| Compound | Space group | Functional | Result |
|---|---|---|---|
| Ni₂Pt₃Sr | P6/mmm | r2SCAN meta-GGA | states at the Fermi level per eV per atom of its element (Sr 4d) 0.10; states at the Fermi level per eV per atom of its element (Ni 3d) 0.79; states at the Fermi level per eV per atom of its element (Pt 5d) 0.46 |
| HfNi₄Pt | F4̄3m | r2SCAN meta-GGA | states at Fermi level with spin-orbit coupling 0.65 per eV per atom; cohesive energy with spin-orbit coupling 5.42 eV/atom |